a-In-Zn-O (cation ratio In:Zn = 1:3), In atom (bonded to 6 O at 2.16 to 2.31 Å), pristine structure from quench run 6
functional: HSE06 on r2SCAN geometries
remark: such values missed their lab check, which had only other elements; a learned potential made the glass
¹¹⁵In quadrupole coupling C_Q (eQV_zz/h): 82 MHz

a free-standing (210) film of 8 cation layers cut from antipolar orthorhombic (Pbca) Hf0.5Zr0.5O2, indexed on a 10.0 × 5.2 × 5.1 Å cell, Hf and Zr in alternate planes, with 3 H2O taken up on each face per 73 Å² cell
functional: one-shot HSE06 on r2SCAN+rVV10 orbitals and geometries
remark: not checked against measurements
excess energy over the bulk monoclinic (P21/c) polymorph and free H<sub>2</sub>O molecules at 0 K: 183.5 meV per cation
polymorph energy of the bulk from which the slab was cut, measured from the monoclinic (P21/c) bulk: 55.1 meV per cation